Ir$_{4}$NiPd$_{3}$Si$_{4}$ in I$\bar{4}$2m by PBEsol => elastic constant C33 387.0 GPa, elastic constant C44 50.97 GPa, Poisson's ratio (Hill average) 0.390, longitudinal speed of sound in a polycrystal 4.781 km/s, transverse speed of sound in a polycrystal 2.033 km/s, elastic Debye temperature 286.6 K
Ti$_{2}$Mo$_{2}$Pt in I4/mmm by PBEsol => elastic constant C33 361.9 GPa, elastic constant C44 88.63 GPa, Drude plasma energy (mean over directions) 4.544 eV, Drude plasma energy (in the basal plane) 4.940 eV, Drude plasma energy (along c) 3.625 eV, resistivity times mean free path, ρλ (mean over directions) 12.11 10⁻¹⁶ Ω m²
HfTi2C3 in P3m1 by PBEsol => elastic constant C33 237.4 GPa, elastic constant C44 20.90 GPa, Poisson's ratio (Hill average) 0.422, longitudinal speed of sound in a polycrystal 5.727 km/s, transverse speed of sound in a polycrystal 2.104 km/s, elastic Debye temperature 296.8 K
Ta3NbCr2 in P4/mmm by PBEsol => elastic constant C33 303.1 GPa, elastic constant C44 37.36 GPa, Poisson's ratio (Hill average) 0.397, longitudinal speed of sound in a polycrystal 4.607 km/s, transverse speed of sound in a polycrystal 1.907 km/s, elastic Debye temperature 258.0 K